According to GGA-PBEsol, monoclinic Fe2Co5 (space group No. 12) has an a-axis length of 4.248 Å, a b-axis lattice constant of 2.449 Å, a unit-cell edge length c of 14.18 Å, a density ρ of 9.197 g/cm3, a mean nearest-neighbour (NN) spacing of 2.449 Å and a mean bond length at the Fe site for 12-fold coordination of 2.467 Å.

At the optPBE-vdW level, a neutral S vacancy (site 4 of 8) in Mg2CdZnS4 (space group P3m1) (48-atom cell, from the pure elements) (remark: doubtful: it includes the strain energy of another functional's geometry) shows a formation energy E_f of 3.00 eV.